Computed values

Task: estimate the DFT-PBE result for CoNiAl (Cm, No. 8).
Answer: shortest Co–neighbor distance in the first coordination shell 2.401 Å and largest Co–ligand distance in the first coordination shell 3.056 Å

Task: estimate the DFT-PBEsol result for K5NaSe3 (P-62m) (remark: without LO-TO splitting).
Answer: highest optical phonon frequency at Γ 244 1/cm

Q: What does rev-vdW-DF2 give for ScBN2 (P-3m1, No. 164) (at the lattice parameters of AlBN2) (remark: doubtful)?
A: The electronic density of states near the Fermi level (within about 0.2 eV) is 0.514 states/eV per atom.

Task: estimate the PET-OMat-S (machine-learned potential) result for CdMnSe2 (C2/m, No. 12) ((010) plane strained biaxially by +0.5%).
Answer: E(ε) − E(0) 0.323 meV/atom and mean in-plane normal stress in the tension-positive convention 0.457 GPa

Task: estimate the DFT-r2SCAN result for NaFeF3 (Cmcm) (spins alternating (110) planes).
Answer: calculated bandgap energy 1.18 eV

Task: estimate the RPBE result for ScTaO4 (P-4m2, No. 115).
Answer: average volume per atom 11.2 A^3/atom

Task: estimate the RPBE result for Sr3Hf2SnO9 (P4/mmm) (+1.8% shear strain between [110] and [001]).
Answer: calculated bandgap energy 2.67 eV

Q: What does WC give for Ti2GeO6 (C222, No. 21)?
A: The formation energy is -2.54 eV/atom.